DFT (r2SCAN) run on amorphous Sb26Si18Te56 (remark: a learned potential made the glass) finished: static relative permittivity εr = 22.9
DFT (r2SCAN) run on a-Hf₃₂.₇Zr₅.₈O₃₀.₈N₃₀.₈ (remark: a learned potential made the glass) finished: static relative permittivity εr = 26.1
DFT (r2SCAN) run on amorphous Si24Ag20S56 (remark: a learned potential made the glass) finished: static relative permittivity εr = 8.74
DFT (r2SCAN) run on amorphous La50Ba25Zr25 oxide (remark: a learned potential made the glass) finished: static relative permittivity εr = 22.4
DFT (r2SCAN) run on amorphous P5Se82Te13 (remark: a learned potential made the glass) finished: static relative permittivity εr = 12.7
DFT (r2SCAN) run on amorphous B38Ca34Si28 oxide (remark: a learned potential made the glass) finished: static relative permittivity εr = 7.77
DFT (r2SCAN) run on a-S-Ag-Si (24 at.% Ag and 22 at.% Si, balance S) (remark: a learned potential made the glass) finished: static relative permittivity εr = 10.3
DFT (r2SCAN) run on a-Si₂₀.₈Y₁₂.₅Al₈.₃O₂₉.₂N₂₉.₂ (remark: a learned potential made the glass) finished: static relative permittivity εr = 11.5
DFT (r2SCAN) run on amorphous yttrium aluminum silicon oxide (Y₀.₄Al₀.₃Si₀.₃O₁.₆₅) (remark: a learned potential made the glass) finished: static relative permittivity εr = 10.9
DFT (r2SCAN) run on a-Zn-Hf-O (cation ratio Zn:Hf = 76:24) (remark: a learned potential made the glass) finished: static relative permittivity εr = 14.4
DFT (r2SCAN) run on a-Si₂₅.₉Ca₁₅.₂O₄₃N₁₅.₉ (remark: a learned potential made the glass) finished: static relative permittivity εr = 9.14
DFT (r2SCAN) run on amorphous hafnium tantalum oxide (Hf₀.₅₅Ta₀.₄₅O₂.₂₂₅) (remark: a learned potential made the glass) finished: static relative permittivity εr = 18.6
DFT (r2SCAN) run on a-Se-Ge (47 at.% Ge, balance Se) (remark: a learned potential made the glass) finished: static relative permittivity εr = 20.2
DFT (r2SCAN) run on amorphous zinc germanium tin oxide (Zn₀.₅₆Ge₀.₃Sn₀.₁₄O₁.₄₄) (remark: a learned potential made the glass) finished: static relative permittivity εr = 12.3
DFT (r2SCAN) run on a-S-Se-Ge (36 at.% Se and 14 at.% Ge, balance S) (remark: a learned potential made the glass) finished: static relative permittivity εr = 6.30
DFT (r2SCAN) run on amorphous Si74B15La11 oxynitride with 8% N (remark: a learned potential made the glass) finished: static relative permittivity εr = 5.97